GeGa2O4 (Ama2, orthorhombic), +2% biaxial strain in the (010) plane | r²SCAN | calculated E_gap 3.69 eV
Hf2NbMo3 (R-3m) | HSEsol+SOC | calculated E_gap 0.00 eV